DFT results

Crystal & Symmetry & Case & Theory & Relative energy vs. the P4mm ordering with 40% heteroatomic pairs [meV/atom] \\
\hline
YSc2In3N6 & P4mm & P4mm order with 0% unlike pairs & r2SCAN meta-GGA & -9.155 \\